tetragonal ZrS2 (I41/amd, No. 141); GFN1-xTB (tight binding) (remark: doubtful: it relaxed to a cell whose proportions differ from the given one's by over 8%); volume 24.0 Å³ per atom
orthorhombic Ni2Co2Ti3Si5 (Pmm2, No. 25), +3% biaxial strain in the (001) plane, other dimensions held; MACE-MPA-0 (machine-learned potential); energy relative to the unstrained cell 23.92 meV/atom; mean in-plane stress, positive in tension 8.585 GPa